Calculated properties

## PrAg2In(211) [Fm-3m]
r2SCAN results
work function φ: 3.53 eV

## Ta4Ir5(301) [I4/mmm]
r2SCAN results
work function φ: 4.96 eV

## TiIrBe2(331) [Fm-3m]
r2SCAN results
work function φ: 4.24 eV

## MgCuSb(101) [Pnma]
r2SCAN results
work function φ: 3.42 eV

## Hf2GeC MAX phase(10-10)
r2SCAN results
work function φ: 3.81 eV

## Zr4GeC3 [P63/mmc], (10-10) surface
r2SCAN results
work function φ: 3.54 eV

## Hf2Ta2C3(10-17) [R-3m]
LDA results
work function φ: 4.33 eV

## YCuSb2(201) [P4/nmm]
PBEsol results
work function φ: 4.28 eV

## V3MoO6 [R32], (10-14) surface
r2SCAN+rVV10 results
work function φ: 3.92 eV

## Ag3ZnIn(11-1) [P-1]
r2SCAN results
work function φ: 4.32 eV

## tantalum heminitride (Ta2N) [P-3m1], (01-12) facet
r2SCAN results
work function φ: 4.09 eV

## Sn4SbTe3 [R-3m], (12-38) surface
r2SCAN+rVV10 results
work function φ: 4.51 eV

## Mn4Fe2Ga3 [I4/mmm], (107) surface
r2SCAN results
work function φ: 4.37 eV

## NbAu [Cmme], (001) surface
r2SCAN results
work function φ: 4.28 eV

## TiFePd6(112) [P4/mmm]
r2SCAN+rVV10 results
work function φ: 4.93 eV

## Hg5Pb(021) [Pmmn]
r2SCAN+rVV10 results
work function φ: 4.25 eV

## Zr3GeSi(120) [Cmmm]
r2SCAN results
work function φ: 3.82 eV

## HoPt4 [Imma], (105) surface
r2SCAN results
work function φ: 4.68 eV

## Sc2RuZn3(11-23) [R-3m]
r2SCAN results
work function φ: 3.82 eV

## Fe4Zn(20-25) [R-3m]
r2SCAN results
work function φ: 3.77 eV

## In4PbBi3(100) [I4/mcm]
r2SCAN+rVV10 results
work function φ: 4.01 eV

## tungsten hemiboride (W2B) [I4/mcm], (211) facet
r2SCAN results
work function φ: 4.80 eV

## L10 NiPt(100) [P4/mmm]
r2SCAN results
work function φ: 4.80 eV

## Nb2PtTe6 [C2/m], (40-3) surface
r2SCAN+rVV10 results
work function φ: 4.91 eV